DFT results

Calculations on a (111) slab of CuPdS2 (Pmna) with r²SCAN yield a work function of 5.45 eV. Calculations on YIrCu (Pnma) with r²SCAN+rVV10 yield a volume of 17.9 Å³/atom. Calculations on CaGe4O9 (P321) with DD-RSH-CAM with spin-orbit coupling yield a calculated band gap of 7.15 eV. With the study of a defect (r²SCAN, against HSE06's band edges, with one trapped carrier's self-interaction removed), we obtain for Li_Al in ZnAlPS (R3m) a defect's formation energy in mid-gap, under the growth that favours it of 2.33 eV.